Computed values

r2SCAN meta-GGA predicts that Na5LaMo4O16 (space group No. 88) has a calculated least direct gap of 4.47 eV.
r²SCAN shifted to the HSE06 gap predicts that Ag2CrV2S6 (space group No. 12) has a refractive index at 589 nm (at 5° from a) of 2.00, a refractive index at 589 nm (nearly perpendicular to the ab plane) of 2.96 and a refractive index at 589 nm (along b) of 3.37.
r2SCAN meta-GGA predicts that Ca2Fe2Ni15 (space group No. 166) has a nearest neighbours (Fe–Fe) of 2.30 Å, a nearest neighbours (Ni–Ni) of 2.36 Å and a nearest neighbours (Ca–Ni) of 2.94 Å.
r2SCAN meta-GGA gives Mg6Zn5Al (space group No. 65) a unscreened plasma energy of free electrons of 7.98 eV, a least unscreened plasma energy over polarisations of 7.64 eV, a lowest plasmon of 12.10 eV, a plasmonic quality −ε1/ε2 at 633 nm of 1.4, a sunlight absorbed by an opaque piece of 14 % and a daylight through a 10 nm film of 17 %.
r²SCAN+rVV10 gives K3SnCl6 (space group No. 148) a mean Bader charge (K) of 0.86 e, a mean Bader charge (Sn) of 1.72 e and a mean Bader charge (Cl) of -0.72 e.
r2SCAN meta-GGA predicts that Sr(N3)F (space group No. 11) has a bulk over shear modulus of 1.77, a longitudinal sound speed of 4.33 km/s, a transverse sound speed of 2.46 km/s, a mean sound speed of 2.73 km/s, a Debye temperature of 334 K and a minimum lattice thermal conductivity of 0.87 W/(m K).
r²SCAN+rVV10 gives K4CeSm3S8 (space group No. 166) an electron mass (in the ab plane) of 0.62 m_e and an electron mass (along c) of 0.78 m_e.
r2SCAN meta-GGA predicts that CaZn10Ga2 (space group No. 69) has a field gradient Vzz (Ca) of -0.63 ×10²¹ V/m², a field gradient's asymmetry (Ca) of 0.01, a quadrupole coupling size (Ca) of 0.623 MHz, a highest NQR line (Ca) of 0.133 MHz, a field gradient Vzz (Ga) of -2.61 ×10²¹ V/m² and a field gradient's asymmetry (Ga) of 0.57.
r²SCAN+rVV10 predicts that FrAuBr3 (space group I4/mmm) has a mean Bader basin volume (Fr) of 43.1 Å³, a mean Bader basin volume (Au) of 21.5 Å³ and a mean Bader basin volume (Br) of 34.9 Å³.
r2SCAN meta-GGA gives Ba3UN4 (space group No. 42) an electron density of states mass of 8.5 m_e, an effective density of conduction states at 300 K of 6.2e+20 per cm³, a distance to the next conduction band of 0.01 eV, a hole mass of 0.82 m_e, a hole density of states mass of 1.1 m_e and an effective density of valence states at 300 K of 2.9e+19 per cm³.
r2SCAN meta-GGA gives VRhSb (space group No. 216) a calculated band gap with spin-orbit coupling of 0.00 eV.
r2SCAN meta-GGA predicts that CaYPd4 (space group No. 216) has a mean Bader charge (Ca) of 1.34 e, a mean Bader charge (Y) of 1.69 e and a mean Bader charge (Pd) of -0.76 e.
r2SCAN meta-GGA gives Ca2Ir4Ge3Si (space group No. 115) a calculated band gap of 0.00 eV.
r²SCAN+rVV10 predicts that La2SiTe (space group R-3m) has a field gradient Vzz (Te) of -1.11 ×10²¹ V/m² and a field gradient's asymmetry (Te) of 0.00.
r²SCAN+U shifted to the HSE06 gap gives AgCoF3 (space group P-1) a refractive index at long wavelengths of 1.63, an electronic permittivity of 2.67, a refractive index at 589 nm of 1.66, a birefringence at long wavelengths of 0.005, a birefringence at 589 nm of 0.005 and a Abbe number of 35.
HSE06 hybrid DFT gives Sr3OsN3 (space group No. 63) a sizes of the largest moments within atomic spheres (Os) of 0.32 μB and a sizes of the largest moments within atomic spheres (N) of 0.12 μB.